Q: What does PBEsol ΔSCF on r2SCAN+rVV10 geometries give for a surface Hf atom (bonded to 4 O and 2 F, and to O of the adsorbate; 1.0 Å below the adsorbate-free surface's top heavy atom) beside intact adsorbed RuO4 on (001) facet of monoclinic-phase HfO2, fluorinated to 7.6 bridging F per nm² (coverage 0.95 per nm²) (remark: its lab check passed, but had no case like this; one of several forms of this termination; the surface is metastable, as it has a lower form; less sure for a transition metal in a compound)?
A: The E_B(Hf 4f7/2) − E_B(substrate Hf 4f7/2) is 0.14 eV.